Simulation summary

[LDA] alpha-aluminium(110) surface, 8.5 Å film (remark: doubtful: it includes the strain energy of another functional's geometry): surface energy per unit area = 1.2 J m⁻² [measured: Al (Fm-3m): mean surface energy 0.98 J/m² (crystal-vapor)]
[GFN1-xTB (tight binding)] Ge7C (P3m1, trigonal): electronic DOS in a window of about ±0.4 eV centered on the Fermi energy = 0.159 states/eV per atom
[PBE] Hf2ZrS6 (C2/m, monoclinic), isolated sheet, 2 layers: hole effective mass (harmonic mean over directions) = 0.259 m₀
[rSCAN] 1T-titanium(IV) selenide (P-3m1, trigonal), isolated sheet, 2 layers: electronic DOS in a window of about ±0.2 eV centered on the Fermi energy = 0.228 states/eV per atom
[PBEsol] GaAl2N3(010) surface (Imm2, orthorhombic), 4.7 Å film: E_vac − E_CBM = 3.9 eV
[rSCAN] PbSnBr4, isolated sheet: ionization potential (IP) = 6.7 eV
[PBEsol] Ti3MoCN(010) surface (Imm2, orthorhombic), 8.4 Å film: mean distance to the closest neighbouring atom = 2.024 Å, film thickness measured between the outermost atomic centers = 6.576 Å, minimum interatomic distance = 1.980 Å
[SevenNet-0+D3(BJ) (machine-learned potential)] Na5Li3F8 (I4/mmm, tetragonal): average volume per atom = 11 Å3/atom
[r2SCAN] Na6O2BrCl (Fm-3m, cubic), Se on the Br site, 1 in 4: total spin moment per cell = 1 Bohr magnetons, maximum site-projected spin moment = 0.129 Bohr magnetons
[HSE06@PBE] Be3ZnO3Se (Pm, monoclinic), neutral Zn monovacancy, 32-atom cell (remark: doubtful): calculated maximum gap around the Fermi energy = 1.526 eV, calculated energy gap between occupied and unoccupied states = 1.526 eV
[PBE] LaIrSi3 (I4mm), (100) surface, 6.4 Å film (remark: doubtful: it includes the strain energy of another functional's geometry): surface energy per unit area = 1.3 J m⁻²
[TPSS] Zr3VC4 (Pm-3m, cubic), Ta on the vanadium site, 1 in 4: electronic DOS in a window of about ±0.4 eV centered on the Fermi energy = 0.353 states/eV per atom